Calculated properties

According to r2SCAN+rVV10, the band of the symmetric Ru-C stretch of C bonded to O and Ru (one mode per cell) at the reacting site after the step O-H* + RuCpEt(CO)2 → O-Ru(C5H5)(CO)2* + C2H6 on α-cristobalite SiO2(101) with 4.9 single silanols per nm² (1.6 nm² cell) (remark: the product may have lower forms; less sure, as it couples to atoms that were held) has an assigned motion's contribution to the vibrational band of 78 %.